First-principles data

Calculations on Co interstitial migration in MgO (+1 charge state, unpaired electrons: 2) with RPA+ on r2SCAN's orbitals (remark: this method missed its lab check) yield an energy barrier for migration in three dimensions of 0.31 eV. Calculations on Al interstitial migration in Al (path: the easiest) with r2SCAN on a learned potential's paths yield a migration energy barrier of 0.17 eV. With r2SCAN+rVV10 with HSE06 band edges, we obtain for Mg-site Ce in wurtzite MgSe (remark: further charges may be stable) a zero-phonon line for hole capture in charge state 0 of 3.34 eV, a relaxation energy for hole capture in charge state 0 of 0.33 eV, a mean phonon energy of the q → q + 1 hole-capture transition with q = 0 of 29 meV, a lower bound on the electron–phonon coupling strength (Huang–Rhys S) for hole capture at defect charge 0 of 11.6, a classical nonradiative hole-trapping barrier (defect charge 0 before capture) of 6.82 eV and a peak photon energy emitted if hole capture by the 0 charge state is radiative of 3.01 eV. With r2SCAN meta-GGA, we obtain for the (110) surface plane of MnCo5Al4 (space group P4/mmm) (top layer MnCo5Al4, then MnCo5Al4) an on-site magnetic moment μ of the outermost Co atoms of 1.36 μ_B and an on-site magnetic moment μ of the outermost Mn atoms of 3.57 μ_B.